First-principles data

HSE06 predicts that Cu_Mg in Sr3Mg2Cu2As4 in P-3m1 has an acceptor level (0/−) above Ev of 0.02 eV and an acceptor level (0/−) below Ec of 0.98 eV.
HSE06 predicts that v_Mg in corundum-type Mg4Ta2O9 (site 4d at 1/3 2/3 0.02) has a triple donor level (3+/2+) above Ev of 0.76 eV, a triple donor level (3+/2+) below Ec of 5.29 eV, a double donor level (2+/+) above Ev of 0.93 eV and a double donor level (2+/+) below Ec of 5.11 eV.
HSE06 predicts that H_i in SrAl4O7 in C2/c has a transition level (+/−) above Ev of 3.95 eV and a transition level (+/−) below Ec of 1.60 eV.
DD-RSH-CAM predicts that Zr_Ga in wurtzite GaN in P6_3mc (remark: further charges may be stable) has a donor level (+/0) above Ev of 3.60 eV and a donor level (+/0) below Ec of 0.03 eV.
r²SCAN with HSE06 band edges predicts that C_N in Mg2InSbN4 in Pmn2_1 (site 2a at 0 0.35 0.1) has an acceptor level (0/−) above Ev of 1.83 eV and an acceptor level (0/−) below Ec of 0.41 eV.
HSE06 predicts that Ga on As's site next to N on As's site in zinc-blende GaAs in F-43m has a donor level (+/0) above Ev of 0.16 eV, a donor level (+/0) below Ec of 1.19 eV, an acceptor level (0/−) above Ev of 0.51 eV, an acceptor level (0/−) below Ec of 0.84 eV, a double acceptor level (−/2−) above Ev of 0.80 eV and a double acceptor level (−/2−) below Ec of 0.54 eV.
DD-RSH-CAM gives N on O's site in Ba(OH)I in Pnma an acceptor level (0/−) above Ev of 3.89 eV and an acceptor level (0/−) below Ec of 2.72 eV.
r²SCAN+rVV10 with HSE06 band edges gives Al_Cu in CuHg2AlTe4 in Pmn2_1 (remark: further charges may be stable) a double donor level (2+/+) above Ev of 0.99 eV, a double donor level (2+/+) below Ec of 0.02 eV, a donor level (+/0) above Ev of 1.01 eV and a donor level (+/0) below Ec of 0.01 eV.